Q: What does scalar-relativistic r2SCAN give for an isolated pair of neutral B and Nb atoms (lowest electronic state found, relative to the separate atoms) (remark: not checked against measurements)?
A: The interaction energy at a separation of 0.9 Å is 57.18 eV, the interaction energy at a separation of 1 Å is 34.09 eV, the interaction energy at a separation of 1.1 Å is 19.55 eV, the interaction energy at a separation of 1.2 Å is 10.75 eV, the interaction energy at a separation of 1.3 Å is 5.314 eV and the interaction energy at a separation of 1.4 Å is 1.868 eV.

Q: What does HSE06 on r2SCAN+rVV10 geometries give for (Li, Ga)-codoped w-ZnO with Li on 4.17% and Ga on 4.17% of cation sites (stress-free, one quasi-random Zn44Li2Ga2O48 cell, lowest unconstrained path found for polarization reversal in 48 formula units)?
A: The calculated energy band gap (at the transition state) is 2.55 eV.

Task: estimate the DFT (PBEsol) result for N at the coincidence interface between Rh(111) and N-terminated TiN(111) (one solute atom per 1.00 nm², matched at 16:13 surface cells, rotated by 13.9°, TiN strained by -0.4% and -0.4%) (remark: not checked against measurements; an idealized interface, with no sites tried inside the TiN).
Answer: minimum segregation energy over all sites, relative to an interstitial site in bulk Rh (negative if bound) -0.25 eV

Task: estimate the r2SCAN+rVV10 result for perovskite SrHfO3 with 2 Sr replaced by Ba in a supercell of 8 formula units (one quasi-random cell, stress-free, space group P21/m) (remark: not checked against measurements).
Answer: Δr_max(O) from the ideal site 0.40 Å

Task: estimate the HSE06 on r2SCAN geometries result for a Zn atom (bonded to 4 O; 2.61 Å from the defect) at interstitial H (charge -1; as H on metal; nearest metals Zn at 1.7 Å, Zn at 1.7 Å, Zn at 2.6 Å, Zn at 2.8 Å and Zn at 3.3 Å) in amorphous InGaZnO4 (remark: such values missed their lab check; a learned potential made the glass; usually not the lowest form at this charge; includes a lasting rearrangement of the glass; the sign means little, as η is near 1).
Answer: C_Q (e²qQ/h) of ⁶⁷Zn -10.7 MHz

Q: What does DFT (PBEsol) give for wurtzite GaN doped with 8.33% Gd on the cation sites ((0001) film at +2% biaxial strain, one quasi-random Ga44Gd4N48 cell, uniform polarization reversal through the layered hexagonal structure) (remark: the same calculation in r2SCAN+rVV10 missed its lab check; real films switch at far lower fields)?
A: The intrinsic Ec from the steepest slope of the path (forward) is 32.9 MV/cm and the Ec,int from the path's maximum slope, backward direction is 32.9 MV/cm.

Task: estimate the B2GP-PLYP-D3(BJ)//ωB97X-D3(BJ) result for the gas-phase dissociative ionization e⁻ + HfCpCl2 → HfCpCl⁺ + Cl + 2 e⁻ (remark: not checked against measurements).
Answer: thermodynamic threshold (T = 0 K) 11.75 eV

Task: estimate the r2SCAN+rVV10 result for a single Mo adatom at an Cu-substituted close-packed step of Mo(110), with every second edge atom replaced by Cu (remark: this method missed its lab check on barriers; the adatom is metastable, as it's lower once it enters or rearranges the surface; the slab's magnetism may be an artefact; the added element's arrangement is assumed).
Answer: Ed on the upper terrace (hop mechanism) 0.635 eV, activation energy for adatom hopping along the foot of the step 0.685 eV, activation energy for hopping down over the step edge, starting at the upper edge 1.700 eV, Ehrlich–Schwöbel barrier via hopping (saddle-point energy at the step minus that on the terrace) 1.634 eV, energy barrier for an adatom at the upper step edge to descend by exchange with a step-edge atom 0.259 eV and Ehrlich-Schwoebel (ES) barrier, exchange mechanism, as descent saddle minus terrace saddle 0.193 eV

Task: estimate the ωB97X-D3(BJ) result for the gas-phase reaction CH3CH2SH + cyclo[OSiH2OSiH2] → CH3CH2SSiH2OSiH2OH (second reactant: a molecular model of a siloxane ring of two Si; surface modeled: silica).
Answer: molar reaction entropy ΔrS at T = 298 K and p = 1 bar -143.5 J/(mol K) and ΔZPE_rxn 9.8 kJ/mol

Task: estimate the rev-vdW-DF2//r2SCAN+rVV10 result for the reaction O-[C6H11]* + Hf(NMe2)4 → O-Hf(NMe2)3* + [C6H11]NMe2 (Hf(NMe2)4 = tetrakis(dimethylamido)hafnium) at a full inhibitor layer of 3-hexyne (bound by hexyne + H* → C6H11*; 2.5 per nm²), less one molecule per cell, on amorphous HfO2 with 6.7 OH per nm² (1.19 nm² cell) (remark: not checked against measurements; an unconfirmed saddle; one patch of a glass that a learned potential made).
Answer: transition-state energy relative to the separated reactants 0.34 eV and energy barrier with respect to the adsorbed state 1.19 eV

Task: estimate the r2SCAN+rVV10 result for the reaction O-H* + Hf(OiPr)4 → O-Hf(OiPr)3* + iPrOH (Hf(OiPr)4 = tetraisopropoxohafnium) at a full inhibitor layer of acetic acid (bound by AcOH + OH* → C2H3O2* + H2O; 3.4 per nm²) on amorphous SiO2 with 4.1 OH per nm² (1.45 nm² cell) (remark: not checked against measurements; from a constrained structure, not a true saddle; one patch of a glass that a learned potential made; the slab has a lower form; the true top may be higher).
Answer: transition-state energy relative to the separated reactants -0.74 eV, energy barrier with respect to the adsorbed state 0.92 eV and ΔETS, inhibited minus uninhibited surface, each at its best site 0.58 eV

Q: What does rev-vdW-DF2 give for SiMe3(OEt) adsorbed on Co(0001), with a full layer of H in fcc hollows (coverage 1.19 per nm², intact) (remark: not checked against measurements)?
A: The Ead (negative values indicate attraction to the surface) is -0.51 eV.